DFT results

Crystal & Case & Method & Remark & E(pre-reaction complex) − E(surface) − E(gas-phase reactant) [eV] \\
\hline
bare Si(001) slab with 2×1 surface periodicity & reaction NH3(g) → NH2* + H* (dissociative adsorption) at facing atoms of two dimer rows (bare Si and bare Si), 2.36 nm² supercell & rev-vdW-DF2//r²SCAN+rVV10 & not checked against measurements & -1.50 \\